First-principles data

[DFT-HSE06] P_In near the interface of HfO2 on InP(001) with In termination, 3.6 Å into the InP from interface 1, the upper cation-terminated (001) face of InP against HfO2, at a site bonded to 4 P (remark: one site in one model; a metastable level; includes a wider rearrangement of the stack; its depth differs with its charge; this method missed its lab check; includes rebonding): vertical level above valence band of InP (charge +1 to +2) = 0.41 eV, relaxation energy after the vertical transition (charge +1 to +2) = 0.81 eV, mass-weighted displacement ΔQ between the charge states (+2/+1) = 16.7 amu^½ Å